DFT results

At the r²SCAN+rVV10 with HSE06 band edges level, a zirconium-for-lanthanum substitution in La3CuSnSe7 (P63, #173) shows a (+/0) defect level above the top of the valence band of 1.65 eV, a (+/0) defect level below the bottom of the conduction band of 0.53 eV, a (0/-) defect level above the top of the valence band of 1.73 eV and a (0/-) defect level below the bottom of the conduction band of 0.45 eV.

At the r²SCAN with HSE06 band edges level, a silicon-for-vanadium substitution in TlVO(SO4)2 (P212121, #19) shows a (0/-) defect level above the top of the valence band of 1.61 eV and a (0/-) defect level below the bottom of the conduction band of 1.11 eV.